## HBr on unpassivated, bare Rh(111), coverage 1.01 per nm², intact
RPBE results
remark: at best metastable, as a reacted form is lower in r2SCAN+rVV10
shortest bond from adsorbate Br to surface Rh: 2.82 Å